| Compound | Symmetry | Case | Method | Remark | Result | lab value |
|---|---|---|---|---|---|---|
| SrNbNO2 | I4cm | - | MACE-MPA-0+D3(BJ) (machine-learned potential) | - | volume 13.4 Å³ per atom | - |
| ordered Ba0.5Ca1.5SrFeO6 | P-4, no. 81 | - | r²SCAN | - | energy of formation -2.24 eV per atom | - |
| CrNiP | P-62m, no. 189 | As-on-P substitution (9-fold site), sublattice concentration 1/9 | r²SCAN | - | density of states within about 0.4 eV of the Fermi level 0.429 states/eV per atom; spin polarisation near the Fermi level 33.70 %; net spin moment of the cell 27.4 μB; largest spin moment on one atom 3.093 μB | - |
| RuNiCu(010) slab | Imm2, no. 44 | slab thickness = 3.6 Å | DFT-LDA | - | net moment 0.29 μB per atom | - |
| Ni4AgAl5 | P4/mmm | - | TM | doubtful: it includes the strain energy of another functional's geometry | energy of formation -0.53 eV per atom | - |
| Mn4RhCo3(100) slab | I4/mmm, no. 139 | slab thickness = 4.0 Å | r²SCAN | - | net moment 2.94 μB per atom | - |
| cadmium oxide(11-20) slab | P63/mmc, no. 194 | slab thickness = 9.6 Å | HSE | - | calculated smallest direct gap 1.878 eV | CdO (Fm-3m): smallest direct gap = 2.26 eV (polycrystal, optical, degenerate n-type, annealed at 900 C, Burstein shifted, photocurrent spectroscopy) |
| magnesium ditelluride(010) slab | Pnnm, no. 58 | slab thickness = 14.1 Å | HSE | - | calculated smallest direct gap 1.456 eV | - |